Q: What does DFT (PBEsol) give for V_Sn (q = 0) in Se4SnZn2 (I-42m) (35-site supercell, all Δμ = 0 relative to the elemental phases)?
A: The formation energy E_f is 2.4 eV.

Q: What does DFT (r2SCAN) give for a (10-10) slab of discandium carbide (P-3m1) (film thickness 8.5 Å)?
A: The mean NN distance is 2.218 Å, the geometric slab thickness excluding atomic radii is 7.201 Å and the shortest interatomic contact is 2.157 Å.